First-principles data

When orthorhombic RbSH·H₂O (Cmc2₁) is calculated with r2SCAN+rVV10 shifted to the HSE06 gap, the direct-transition absorption onset at α = 1 × 10⁴ cm⁻¹ is 5.32 eV, the calculated absorption threshold measured from the band-gap energy is 0.45 eV, the direct-transition absorption onset at α = 10 × 10⁴ cm⁻¹ is 6.10 eV, the coefficient of direct absorption for 589 nm light is 0.00 per μm and the ideal solar cell efficiency for a 0.5 μm thick absorber with direct absorption only is 0.0 %.
When PbIBr (P3m1) is calculated with r2SCAN+rVV10 shifted to the HSE06 gap, the direct-transition absorption onset at α = 1 × 10⁴ cm⁻¹ is 3.44 eV, the calculated absorption threshold measured from the band-gap energy is 0.27 eV, the direct-transition absorption onset at α = 10 × 10⁴ cm⁻¹ is 3.80 eV, the coefficient of direct absorption for 589 nm light is 0.00 per μm and the ideal solar cell efficiency for a 0.5 μm thick absorber with direct absorption only is 1.8 %.
We ran r2SCAN shifted to the HSE06 gap on monoclinic KSi₂O₅H (C2/m) and found that its direct-transition absorption onset at α = 1 × 10⁴ cm⁻¹ is 7.11 eV, its calculated absorption threshold measured from the band-gap energy is 0.48 eV, its direct-transition absorption onset at α = 10 × 10⁴ cm⁻¹ is 8.81 eV, its coefficient of direct absorption for 589 nm light is 0.00 per μm and its ideal solar cell efficiency for a 0.5 μm thick absorber with direct absorption only is 0.0 %.
When monoclinic InIrH₆ (C2) is calculated with r2SCAN+rVV10 shifted to the HSE06 gap, the direct-transition absorption onset at α = 1 × 10⁴ cm⁻¹ is 4.65 eV, the calculated absorption threshold measured from the band-gap energy is 1.16 eV, the direct-transition absorption onset at α = 10 × 10⁴ cm⁻¹ is 4.73 eV, the coefficient of direct absorption for 589 nm light is 0.00 per μm and the ideal solar cell efficiency for a 0.5 μm thick absorber with direct absorption only is 0.0 %.
We ran r2SCAN+U shifted to the HSE06 gap on rhombohedral TcNiF₆ (R3̄) and found that its direct-transition absorption onset at α = 1 × 10⁴ cm⁻¹ is 5.11 eV, its calculated absorption threshold measured from the band-gap energy is 0.89 eV, its direct-transition absorption onset at α = 10 × 10⁴ cm⁻¹ is 5.99 eV, its coefficient of direct absorption for 589 nm light is 0.00 per μm and its ideal solar cell efficiency for a 0.5 μm thick absorber with direct absorption only is 0.0 %.
We ran r2SCAN+rVV10 shifted to the HSE06 gap on triclinic C₂₈H₂₉ClCuN₃O₄ (P1) and found that its direct-transition absorption onset at α = 1 × 10⁴ cm⁻¹ is 3.60 eV, its calculated absorption threshold measured from the band-gap energy is 0.01 eV, its direct-transition absorption onset at α = 10 × 10⁴ cm⁻¹ is 4.22 eV, its coefficient of direct absorption for 589 nm light is 0.00 per μm and its ideal solar cell efficiency for a 0.5 μm thick absorber with direct absorption only is 0.8 %.
We ran r2SCAN+rVV10 shifted to the HSE06 gap on monoclinic HfI₄ (C2/c) and found that its direct-transition absorption onset at α = 1 × 10⁴ cm⁻¹ is 3.02 eV, its calculated absorption threshold measured from the band-gap energy is 0.16 eV, its direct-transition absorption onset at α = 10 × 10⁴ cm⁻¹ is 3.21 eV, its coefficient of direct absorption for 589 nm light is 0.00 per μm and its ideal solar cell efficiency for a 0.5 μm thick absorber with direct absorption only is 4.5 %.
We ran r2SCAN shifted to the HSE06 gap on NdGa3(BO3)4 (R32) (remark: 4f levels left out) and found that its direct-transition absorption onset at α = 1 × 10⁴ cm⁻¹ is 7.01 eV, its calculated absorption threshold measured from the band-gap energy is 0.37 eV, its direct-transition absorption onset at α = 10 × 10⁴ cm⁻¹ is 7.69 eV, its coefficient of direct absorption for 589 nm light is 0.00 per μm and its ideal solar cell efficiency for a 0.5 μm thick absorber with direct absorption only is 0.0 %.